A Ga atom (bonded to 4 O at 1.83 to 1.92 Å) in a-InGaZnO4 cooled at a rate of 3 × 10¹² K/s (defect-free, melt-quenched sample 7) was studied in HSE06 on r2SCAN geometries (remark: such values missed their lab check; a learned potential made the glass), where its quadrupole coupling C_Q of ⁷¹Ga equals 22.0 MHz.